We ran r2SCAN+rVV10 on NMe3 adsorbed on bare Ir(111) (coverage 0.98 per nm², intact) and found that its shortest bond from adsorbate N to surface Ir is 2.25 Å, its largest change in C-N bond length on adsorption is 0.032 Å and its largest change in C-H bond length on adsorption is -0.010 Å.